First-principles data

crystal  case  method  remark  result
low quartz (SiO<sub>2</sub>)  point defect Al<sub>Si</sub>, charge +1, spin 1, about C2 symmetry, nucleus: O with 2 Si at 1.59 to 1.63 Å, 2.54 Å from the atom with the most spin, mean of 2 alike  DD-PBE0 on HSE06 geometries  HSE06, which gave the structure, may spread the hole too far  ¹⁷O Fermi contact term -6.12 MHz; anisotropic ¹⁷O hyperfine coupling constant b (A∥ = a + 2b) -4.53 MHz; quadrupolar coupling constant χ of oxygen-17 -5.21 MHz; Voronoi spin population of the atom 0.045 electrons
SiH<sub>3</sub>(OH) on the bare copper (111) surface  coverage 1.14 per nm², reacted: split into SiOH3 (on Cu) and H (on Cu), 1 Si-H bond opened  r2SCAN+rVV10  this method missed its lab check; other products may be lower  ΔE<sub>ads</sub>, reactive, from the gas phase (exothermic < 0) -1.20 eV
polar orthorhombic (Pca21) ZrO2 with Y on 6.25% of the cation sites and compensating vacancies on 1.56% of the O sites  (001) film at -1% biaxial strain, one quasi-random Zr30Y2O63 cell, single domain, axis 1 the long one and 3 along the polarization as counted from fluorite  r2SCAN+rVV10  -  clamped-ion piezoelectric coefficient e33 0.63 C/m²; internal-relaxation part of the piezoelectric stress coefficient e33 -1.86 C/m²; clamped-ion elastic constant C33 426 GPa
free-standing (010) slab of polar orthorhombic (Pca21) Hf<sub>0.5</sub>Zr<sub>0.5</sub>O<sub>2</sub> with 6 cation layers  c is the polar axis, cation planes alternate between Hf and Zr, in-plane strain -3% (biaxial), nothing adsorbed  r2SCAN+rVV10  not checked against measurements; the k-mesh can miss a band edge  mean ionization potential (IP) of the top and bottom surfaces 7.63 eV; electron affinity averaged over both surfaces 3.54 eV; calculated VBM–CBM gap (counting any surface states) 4.09 eV
gas-phase dissociative ionization e⁻ + tBuBr → CH3CBrCH3⁺ + CH3 + 2 e⁻  parent molecule: tert-butyl bromide  PBE0-D3(BJ)//ωB97X-D3(BJ)  -  thermochemical reaction threshold ΔE(0 K) 10.75 eV
Hf<sub>0.5</sub>Zr<sub>0.5</sub>O<sub>2</sub>, tetragonal, S.G. P42/nmc, 18.8% of cation sites occupied by Si  stress-free, Hf<sub>13</sub>Zr<sub>13</sub>Si<sub>6</sub>O<sub>64</sub> SQS supercell, one configuration  DFT (LDA)  not checked against measurements; the tetragonal cell is distorted, and is tetragonal only on average  shortest axis of the pseudocubic unit cell 4.939 Å; second-longest pseudocubic lattice parameter 4.967 Å; pseudocubic long-axis length 5.143 Å
rutile TiO<sub>2</sub> with 2 Ti replaced by Y and 1 oxygen vacancy in a supercell of 8 formula units  IrO<sub>2</sub>-clamped (110) epitaxial film, most stable arrangement identified, space group Cm  r2SCAN+rVV10  not checked against measurements; the rutile cell is partly reconstructed; for one orientation of the dopants  energy cost of straining the stress-free cell 76.7 meV per formula unit; mean biaxial stress (negative if compressive) -2.7 GPa; in-plane epitaxial strain applied through basal lattice constant a (positive for tension) -5.57 %; in-plane strain imposed via lattice parameter c (positive = tensile) 0.77 %
intralayer Se interstitial in free-standing monolayer 2H-MoSe<sub>2</sub>  -  DFT-HSE06  the same atoms are lower as another defect; may be a broken-symmetry spin state; such sites, shapes and spins missed their lab check  total magnetic moment (spin only) in charge state 0 0.0 μB; total magnetic moment (spin only) in charge state -1 1 μB
an isolated pair of neutral As and In atoms  lowest electronic state found, spin-unrestricted  scalar-relativistic r2SCAN  spin-contaminated, so the true ground state's may differ  net number of unpaired electrons at 0.4 Å 0.00; net number of unpaired electrons at 0.7 Å 0.00
clean (100) surface of TiN  C atom (bonded to H, 2 C and Pt) of intact adsorbed Pt(MeCp)Me3, surface coverage 0.86 nm⁻²  r2SCAN ΔSCF on r2SCAN+rVV10 geometries  not checked against measurements; partly dissociated, with a bond stretched by over 18%  core-level C 1s binding-energy shift (relative to C bonded to H, 2 C and Pt in gaseous Pt(MeCp)Me3, 1.41, 1.43 and 2.33 Å from its heavy neighbours, after adding the adsorbate-free surface's work function) -3.11 eV; initial-state part of the C 1s shift (relative to C bonded to H, 2 C and Pt in gaseous Pt(MeCp)Me3, 1.41, 1.43 and 2.33 Å from its heavy neighbours, after adding the adsorbate-free surface's work function) -1.47 eV; final-state (screening) part of the C 1s shift (relative to C bonded to H, 2 C and Pt in gaseous Pt(MeCp)Me3, 1.41, 1.43 and 2.33 Å from its heavy neighbours, after adding the adsorbate-free surface's work function) -1.64 eV
pristine Co(0001)  ordered monolayer of the carboxylic acid C13H26O2 (R-COOH → RCOO* + ½ H2, R = dodecyl)  BEEF-vdW on rev-vdW-DF2 geometries  not checked against measurements; a small difference, which magnifies errors  differential reaction energy per molecule from 3.81 to 4.76 molecules/nm² (negative = favorable) -1.2 eV; differential reaction energy per molecule from 4.76 to 5.44 molecules/nm² (negative = favorable) 0.0 eV
gas-phase dissociative electron attachment e⁻ + ZnEt(OH) → Zn(OH)⁻ + C2H5  -  r2SCAN-D4//ωB97X-D3(BJ)  not checked against measurements  thermochemical reaction threshold ΔE(0 K) 1.28 eV
LaLuO<sub>3</sub> perovskite  film orientation: (001), biaxial strain: +2%, SG: P21/m, axes: pseudocubic, a ≤ b  PBEsol on r2SCAN+rVV10 geometries  not checked against measurements  ⟨Z*<sub>aa</sub>⟩ of O -2.70 e; mean Born charge of oxygen in the b direction -2.52 e; mean O Born charge Z* parallel to the c axis -2.71 e
an isolated pair of neutral S and Cd atoms  lowest electronic state found, head-on collision, by centre-of-mass energy  scalar-relativistic MP2  not checked against measurements  turning-point distance for a collision energy of 1 eV 1.824 Å; turning-point distance for a collision energy of 3 eV 1.714 Å; turning-point distance for a collision energy of 10 eV 1.524 Å; turning-point distance for a collision energy of 30 eV 1.294 Å; turning-point distance for a collision energy of 100 eV 1.022 Å; turning-point distance for a collision energy of 300 eV 0.798 Å
In-site Cu complexed with added H near the boundary between amorphous Al<sub>2</sub>O<sub>3</sub> and the (001) face of bixbyite In<sub>2</sub>O<sub>3</sub>  at a depth of 3.7 Å from interface 1 in bixbyite In<sub>2</sub>O<sub>3</sub>  HISS  one site in one model; not checked against measurements  binding energy of H relative to a free H atom (positive if bound), charge state 0 before and after binding 5.19 eV; binding energy of H relative to a free H atom (positive if bound), charge state -1 before and after binding 2.72 eV; E<sub>bind</sub> referenced to a free H atom (Fermi energy at the VBM of bixbyite-phase In<sub>2</sub>O<sub>3</sub>, positive if favorable) 6.37 eV; energy released on binding a free H atom with the Fermi level in the middle of the band gap of bixbyite In<sub>2</sub>O<sub>3</sub> 4.90 eV; E<sub>b</sub> vs. free H atom (E<sub>F</sub> = E<sub>c</sub> of bixbyite In<sub>2</sub>O<sub>3</sub>, > 0 if bound) 3.12 eV
EtSH adsorbed on β-Si3N4(0001) with 6.0 OH and 6.0 NH per nm²  non-dissociative adsorption, θ = 0.67 nm⁻²  RPA+rSE@PBEsol//r2SCAN+rVV10  not checked against measurements; the surface is metastable, as it has a lower form  ΔE<sub>ads</sub> (negative means binding) -0.48 eV